Q: What does r²SCAN on r²SCAN+rVV10 geometries give for a surface Ir atom (bonded to 9 Ir, and to Cl and Si of the adsorbate; level with the adsorbate-free surface's top heavy atom) beside reacted SiH2Cl2 (split into Cl2Si (on Ir) and 2 × H (on Ir)) on clean Ir(111) surface (surface coverage 0.98 nm⁻²) (remark: other products may be lower)?
A: The Bader atomic charge q(Ir) in the electronic ground state is 0.03 e and the q_Bader(Ir) with the core hole (hole charge included) is -0.13 e.